First-principles data

Formula	Space group	Case	Theory	Remark	Arrhenius activation energy at 300 °C of the net-transport (not tracer) diffusivity of Re (along b) [eV]	Log10 of the net-transport (not tracer) diffusivity of Re in cm²/s at 100 °C (along b)	Log10 of the net-transport (not tracer) diffusivity of Re in cm²/s at 300 °C (along b)	Log10 of the net-transport (not tracer) diffusivity of Re in cm²/s at 400 °C (along b)
Al6Re intermetallic	Cmcm	ideal stoichiometry	PBEsol + transition-state theory with r2SCAN vibrations	the same calculation in r2SCAN missed its lab check on diffusion in compounds; a lower path may exist	3.95	-51.9	-33.3	-28.2